* NaLi2N9 (C2/m): DFT (r2SCAN) mean bond length at the Li site for 6-fold coordination 2.268 Å, mean bond length at the Na site for 6-fold coordination 2.442 Å